{"compound": "MgZrAuPd", "space_group": "F-43m", "method": "MS-PBEl", "average DOS within approximately ±0.2 eV of the Fermi level [states/eV per atom]": 0.633, "mean Fermi velocity ⟨vF⟩ [10⁵ m/s]": 5.397}